The (100) surface of lautite (CuAsS) (Pnma) (11.4 Å film) was studied in PET-OMAD-S (machine-learned potential), where its surface energy σ equals 0.42 J/m².

The (001) surface of orthorhombic NaO4Cl (Cmcm) (10.7 Å film) was studied in PET-OMat-S (machine-learned potential), where its surface energy σ equals 0.12 J/m².

the VWSi4(100) surface (C2/m) (11.8 Å slab) was studied in PBE, where its surface energy σ equals 2.29 J/m².

the CuPt-type Ga2AsSb(11-20) surface (4.2 Å slab) was studied in r2SCAN (remark: doubtful: it includes the strain energy of another functional's geometry), where its surface energy σ equals 0.46 J/m².

The (11-20) surface of Al2PAs (R3m) (9.9 Å film) was studied in PBE+D3 (remark: doubtful: it includes the strain energy of another functional's geometry), where its surface energy σ equals 0.99 J/m².

Within PBEsol, the Cr3B4(100) surface (Immm) (4.3 Å slab) (remark: doubtful) is found to have a surface energy σ of 4.09 J/m².

Within BLYP+D3(BJ), the rock-salt barium sulfide(110) surface (Fm-3m) (9.1 Å slab) (remark: doubtful: it includes the strain energy of another functional's geometry) is found to have a surface energy σ of 1.02 J/m².

Within PBEsol, the B2 FeCo(110) surface (Pm-3m) (4.0 Å slab) is found to have a surface energy σ of 2.60 J/m².